DFT results

Nd5AsTe4 in R-3m by r2SCAN+rVV10 -> volume 30.7 Å³ per atom
orthorhombic FeSi2, temperature: 600, bands: hse06, doping: 19 by Boltzmann transport at a constant relaxation time (r2SCAN's bands fitted to HSE06's, with spin-orbit coupling) -> Seebeck coefficient with 10¹⁹ electrons per cm³ at 600 K from the bands alone -648 μV/K, conductivity mass with 10¹⁹ electrons per cm³ at 600 K 5.74 mₑ, complexity factor with 10¹⁹ electrons per cm³ at 600 K 1.5, peak power factor with electrons at 600 K for 10 fs 30.3 μW/(cm K²), peak power factor with electrons at 600 K for 10 fs along the best axis 36.8 μW/(cm K²), ratio of the best axis's peak power factor with electrons at 600 K to the worst axis's at that doping 1.5
NdCd6 (100) surface in I4/mmm by DFT (r2SCAN) -> surface energy 0.72 J/m²
Sc5Mo2C7 in Imm2 by DFT (r2SCAN) -> volume 11.8 Å³ per atom
SnAs4O12 in Pbcn by DFT (r2SCAN) -> volume 13.6 Å³ per atom
Sc2PdAl in P4/mmm by DFT (r2SCAN) -> net moment 0.00 μB per atom
MgCd2ZnO4 in Imma by perturbation theory (r2SCAN) -> electronic permittivity, as AMSET was given it 4.8
ordered Mg0.25Zn0.75S in P-43m, temperature: 300, mass of: Mg, mass: 65.4 by Boltzmann equation in the hybrid HSE06, with Mg's mass set to 65.4 -> share of the lattice thermal conductivity that is tunnelling between modes at 300 K by the Boltzmann equation in HSE06, with one element's mass changed 1.11 %, share of the heat-carrying phonons' scattering that is by four-phonon collisions at 300 K by the Boltzmann equation in HSE06, with one element's mass changed 17.2 %, free path beyond which half of the heat is carried at 300 K by the Boltzmann equation in HSE06, with one element's mass changed 297.6 nm, lattice thermal conductivity along a at 300 K by the Boltzmann equation in HSE06, with one element's mass changed 27.99 W/(m K), lattice thermal conductivity along b at 300 K by the Boltzmann equation in HSE06, with one element's mass changed 27.99 W/(m K), lattice thermal conductivity along c at 300 K by the Boltzmann equation in HSE06, with one element's mass changed 27.99 W/(m K)